- TiSi₀.₅B₀.₅ [Pnma, orthorhombic], disordered solid solution: r2SCAN meta-GGA enthalpy of formation -0.8 eV/atom
- Cd₀.₇₅Mn₀.₂₅Se [P6₃mc, hexagonal], disordered solid solution: r2SCAN+rVV10 enthalpy of formation -0.8 eV/atom
- Cu₃Mo₂O₉ [Pnma, orthorhombic]: r2SCAN meta-GGA enthalpy of formation -1.5 eV/atom
- CuMnBr₃ [P2₁/m, monoclinic]: r2SCAN+U+rVV10 enthalpy of formation -0.9 eV/atom
- Na₂HfI₆ [R-3, rhombohedral]: r2SCAN+rVV10 enthalpy of formation -1.2 eV/atom
- ordered Mg₀.₇₅Hg₀.₂₅S [Pmn2₁, orthorhombic]: r2SCAN meta-GGA enthalpy of formation -1.3 eV/atom
- Hf4ZrC4 [I4/m]: r2SCAN meta-GGA enthalpy of formation -1.0 eV/atom
- Al0.633Mn0.367Sb [F-43m], random alloy: r2SCAN+rVV10 enthalpy of formation -0.1 eV/atom
- RuRhZnSn [F-43m, cubic]: r2SCAN meta-GGA enthalpy of formation -0.3 eV/atom
- As₂Te₁.₈₈₉Se₁.₁₁₁ [C2/m, monoclinic], disordered solid solution: r2SCAN+rVV10 enthalpy of formation 0.0 eV/atom
- AgMg₂GaS₄ [I-42m, tetragonal]: r2SCAN meta-GGA enthalpy of formation -1.1 eV/atom
- C16H16Ag2F6N2O6S4 [P-1]: r2SCAN+rVV10 enthalpy of formation -0.5 eV/atom
- Ca4GeN4 [P21/c]: r2SCAN meta-GGA enthalpy of formation -1.0 eV/atom
- Co₀.₅Ir₀.₅Al [Pm-3m, cubic], disordered solid solution: r2SCAN meta-GGA enthalpy of formation -0.8 eV/atom
- CoCu₃Al₄ [P4/mmm, tetragonal]: r2SCAN meta-GGA enthalpy of formation -0.3 eV/atom
- TaWTe₄ [Cm, monoclinic]: r2SCAN+rVV10 enthalpy of formation -0.3 eV/atom